First-principles data

Compound & Space group & Theory & Remark & Magnetic moment [μB per atom] \\
\hline
Ba2SrCoV2F14 & C2/c & r2SCAN+U & - & 0.0 \\
IrCuB & Fdd2 & r2SCAN & - & 0.0 \\
Hf3TiSn4O12 & Pm, #6 & HSE06 & - & 0.0 \\
KNdMnWO6 & P2_1, #4 & r2SCAN+U & 4f moments left out & 0.0 \\
W2Si & Fddd, #70 & optB86b-vdW & - & 0.0 \\
TlCaPO4·6H2O & Pmn21 & r2SCAN+rVV10 & - & 0.0 \\
SiSe2 & I-42d & r2SCAN & - & 0.0 \\
AgBiO3 & R-3, #148 & r2SCANh & - & 0.0 \\
tetragonal beta-Bi2O3 & - & HSE06 & - & 0.0 \\
Hg3TiS2F6 & P-3m1, #164 & r2SCAN+U+rVV10 & - & 0.0 \\
TaRuSi & Ima2 & r2SCAN & - & 0.0 \\
Ni2TiO4 & Cmmm & r2SCAN & - & 0.0 \\
BiSbTeSe2 & R3m, #160 & HSE06+D3 & - & 0.0 \\
TiV3B8 & P6/mmm, #191 & r2SCAN & - & 0.0 \\
Ca2RhCu3 & R-3m, #166 & r2SCAN & - & 0.0 \\
SmAgO2 & R-3m, #166 & HSEsol & 4f moments left out & 0.0 \\
Sr2TeBr2 & R-3m & r2SCAN+rVV10 & - & 0.0 \\
NdNi2Si2 & I4/mmm, #139 & r2SCAN+rVV10 & 4f moments left out & 0.0 \\
Cd4ZnS5 & I-4, #82 & r2SCAN & - & 0.0 \\
Hf2Zr2O & C2/m, #12 & PBEsol & - & 0.0 \\
Ta2Se & P4/nmm, #129 & rev-vdW-DF2 & - & 0.0 \\
MgCdSi2P4 & I-4 & r2SCANh & - & 0.0 \\
MoO3 & Pbcn & HSE06 & - & 0.0 \\
delafossite CuNbN2 & - & r2SCANh & - & 0.0 \\